Simulation summary

pristine TiN(100), surface Ti atom (bonded to 5 N, and to C of the adsorbate; level with the adsorbate-free surface's top heavy atom) beside intact adsorbed 1,3-dimethylimidazol-2-ylidene, surface concentration Γ = 0.86 nm⁻² by r2SCAN+rVV10 -> minimum Ti–N bond length 2.13 Å, Ti-N bond length (max) 2.14 Å, d(Ti–C_ads) 2.31 Å